Compound; System; Functional; Remark; Electric quadrupole coupling constant C_Q of the O-17 nucleus [MHz]
amorphous InGaZnO₄ with a low mass density of 5.24 g cm⁻³; "O atom (bonded to 1 In, 1 Ga and 1 Zn; 2.95 Å from the defect) at an O vacancy holding two H (charge 0; as two H on metals; the missing O was bonded to 2 Ga and 1 Zn; nearest metals Ga at 1.9 Å, Zn at 2.1 Å, Ga at 2.2 Å, In at 3.4 Å and Ga at 3.7 Å)"; HSE06 on r²SCAN geometries; "such values missed their lab check; a learned potential made the glass"; 5.75